[rev-vdW-DF2] atomic oxygen on the (111) surface of ferromagnetic nickel, adsorbate density 4.2 O nm⁻² (2/cell), lowest-energy position of the weakest-bound atom, remaining adsorbates on the surface: maximum displacement of a substrate atom due to all O atoms in the supercell = 0.08 Å, host-lattice strain energy per cell due to all O atoms = 0.12 eV
[rev-vdW-DF2] adsorbed F atom on TiSi(210) with mixed Si–Ti termination, axes b < c < a, the most weakly bound atom of an adsorbed layer of 5.1 F atoms/nm² (5 per cell), with the others left on the surface, most stable site: maximum displacement of a substrate atom due to all F atoms in the supercell = 0.41 Å, host-lattice strain energy per cell due to all F atoms = 2.44 eV
[rev-vdW-DF2] transition state for diffusion of O into the stepped Ir(211) surface, 5.5 O nm⁻² adsorbed layer with 4 atoms per cell, most weakly bound atom, between its lowest-energy site at depth 0 to 2.15 Å and that at depth 2.15 to 4.3 Å, other atoms of the layer left on the surface: maximum displacement of a substrate atom due to all O atoms in the supercell = 0.49 Å, host-lattice strain energy per cell due to all O atoms = 2.91 eV
[rev-vdW-DF2] the transition state for diffusion of H into the Ni-terminated δ-Ni2Si(100) surface, axes b < a < c, the most weakly bound atom of an adsorbed layer of 9.6 H atoms/nm² (5 per cell), with the others left on the surface, between its most stable site up to 2.15 Å deep and that 2.15 to 4.3 Å deep: maximum displacement of a substrate atom due to all H atoms in the supercell = 0.29 Å, host-lattice strain energy per cell due to all H atoms = 0.60 eV
[rev-vdW-DF2] transition state for diffusion of O into the stepped Rh(211) surface, O coverage 9.9 nm⁻² (7 per cell), least strongly bound atom between its lowest-energy surface and subsurface (depth ≤ 2.15 Å) sites, others stay on the surface (remark: the saddle leads to a state with another adatom moved): maximum displacement of a substrate atom due to all O atoms in the supercell = 1.00 Å, host-lattice strain energy per cell due to all O atoms = 3.73 eV
[rev-vdW-DF2] transition-state structure for F diffusing into PtSi(011) (Si termination), b < a < c, 1.3 × 10¹⁴ cm⁻² F, between the most stable sites down to 2.37 Å and from 2.37 to 4.73 Å below the surface: Δr_max (host atoms) = 0.71 Å, elastic strain energy stored in the host lattice = 2.78 eV
[rev-vdW-DF2] transition-state structure for N diffusing into NbSi2(10-12) (Si termination), N coverage 4.9 nm⁻² (5 per cell), least strongly bound atom between its lowest-energy surface and subsurface (depth ≤ 2.15 Å) sites, others stay on the surface: maximum displacement of a substrate atom due to all N atoms in the supercell = 1.55 Å, host-lattice strain energy per cell due to all N atoms = 4.26 eV